| formula | symmetry | system | method | result |
|---|---|---|---|---|
| RhCo4Ga5 | P4/mmm, No. 123 | - | r²SCAN | DOS near E_F (about ±0.4 eV) 0.427 states/eV per atom; DOS spin polarization near E_F 15.32 %; maximum local spin moment 0.637 μB |
| Au7In6Sb2 | P-3m1, No. 164 | neutral indium vacancy defect (Vac_In) (site 3 of 3), 45-atom cell, from the pure elements | r²SCAN | formation energy E_f 0.98 eV |